First-principles data

| Formula | System | Method | Remark | Bond dissociation energy D_0 [eV] |
|---|---|---|---|---|
| the gas-phase dissociation TiF2(NH2) → TiF(NH2) + F | - | PBE0-D3(BJ)//ωB97X-D3(BJ) | not checked against measurements | 6.37 |
| the gas-phase dissociation W(OMe) → W + OCH3 | - | r2SCAN-D4//ωB97X-D3(BJ) | not checked against measurements; includes a large, rough spin-orbit shift; a ground state's spin is unsure | 3.49 |
| the gas-phase dissociation SeH(OiPr) → SeH + OiPr | - | CCSD(T)//ωB97X-D3(BJ) | not checked against measurements | 2.27 |
| reaction WO2(NH2)2(g) → WO2(NH2)(g) + NH2(g) | - | B2GP-PLYP-D3(BJ)//ωB97X-D3(BJ) | not checked against measurements | 4.38 |
| gas-phase dissociation WCp(CO)2(NO) → W(CO)2(NO) + Cp | - | r2SCAN-D4//ωB97X-D3(BJ) | not checked against measurements | 5.47 |
| gas-phase dissociation SiH2(iPr) → SiH(iPr) + H | - | PBE0-D3(BJ)//ωB97X-D3(BJ) | not checked against measurements | 2.90 |
| unimolecular decomposition of AsHBr(g) to AsBr(g) and H(g) | - | r2SCAN-D4//ωB97X-D3(BJ) | not checked against measurements | 2.73 |
| gas-phase dissociation Al(iPr)Cl2 → Al(iPr)Cl + Cl | - | r2SCAN-D4//ωB97X-D3(BJ) | not checked against measurements | 4.98 |
| unimolecular decomposition of SnF2(OH)(g) to SnF(OH)(g) and F(g) | - | CCSD(T)//ωB97X-D3(BJ) | not checked against measurements | 2.68 |
| unimolecular decomposition of WOCl4(C2H4)(g) to WCl4(C2H4)(g) and O(g) | - | PBE0-D3(BJ)//ωB97X-D3(BJ) | not checked against measurements; a ground state's spin is unsure | 5.55 |
| the gas-phase dissociation IrCp(cod) → IrCp + cod | cod: 1,5-cyclooctadiene | r2SCAN-D4//ωB97X-D3(BJ) | not checked against measurements | 5.27 |
| unimolecular decomposition of IrI3(g) to IrI2(g) and I(g) | - | CCSD(T)//ωB97X-D3(BJ) | not checked against measurements; includes a large, rough spin-orbit shift; a ground state's spin is unsure | 1.42 |
| the gas-phase dissociation Hf(O)H2 → HfH2 + O | - | CCSD(T)//ωB97X-D3(BJ) | not checked against measurements | 7.91 |
| gas-phase dissociation Si(OtBu) → Si + OtBu | - | CCSD(T)//ωB97X-D3(BJ) | not checked against measurements | 4.62 |
| reaction HfCl(OH)(g) → HfCl(g) + OH(g) | - | CCSD(T)//ωB97X-D3(BJ) | not checked against measurements; the spin-orbit correction may lower a closed shell slightly too much | 5.82 |
| the gas-phase dissociation SiH2(SMe2) → SiH2 + Me2S | - | ωB97M-V//ωB97X-D3(BJ) | not checked against measurements | 1.09 |